First-principles data

Formula; Case; Functional; Remark; Solution energy (taking up hexagonal La2O3 and H2O and giving off monoclinic ZrO2) [eV per La]; Magnitude of the change on doping in the vacuum-level step [eV]
a free-standing (111) film of 6 cation layers cut from monoclinic (P21/c) ZrO2; bare, doped with 1 La for Zr and 1 interstitial H per 49 Å² cell, dopants in the middle layers; PBEsol on r2SCAN+rVV10 geometries; not checked against measurements; 0.639; 0.03